Computed values

With DFT (PBE), we obtain for substitutional Pd on the Ir site in double perovskite Ba2CaIrO6 (on 1 of 4 sublattice sites) (remark: not the ground state) a spin polarization P close to the Fermi level of 25.71 %. Calculations on MgCuAl4O8 (F-43m) with DFT (PBEsol) (remark: doubtful) yield a spin polarization P close to the Fermi level of -77.10 %. Calculations on the (110) surface of Mn2NiAu (P4/mmm) (6.3 Å film) with DFT-LDA (remark: doubtful) yield a spin polarization P close to the Fermi level of -42.56 %. Calculations on substitutional N on the O site (4-fold site) in tetragonal CsGaRe2O6 (P4/mmm, No. 123) (8.33% N substitution) with DFT (PBEsol) (remark: doubtful) yield a spin polarization P close to the Fermi level of -13.51 %, a total spin moment per cell of 1.154 μB and a largest on-site spin moment of 0.316 μB. Calculations on a film with its surfaces parallel to the (111) planes of Ni3Fe (approx. thickness 8 Å, Co instead of the outermost Ni) with DFT (PBE) (remark: doubtful) yield a spin polarization P close to the Fermi level of -72.25 %. Calculations on the (100) surface of Mn2FeSn (Ama2) (4.3 Å film) with DFT (PBE) yield a spin polarization P close to the Fermi level of -50.30 % and a largest on-site spin moment of 3.432 μB. With DFT (PBE), we obtain for a neutral Ge vacancy in full-Heusler MnCo2Ge (calculated in a cell of 32 atoms) (remark: doubtful) a spin polarization P close to the Fermi level of 62.92 %. Calculations on a (110)-oriented surface of CuAu-type NiPt (thickness t = 5.8 Å) with DFT (PBE) yield a spin polarization P close to the Fermi level of -44.69 % and a largest on-site spin moment of 0.860 μB.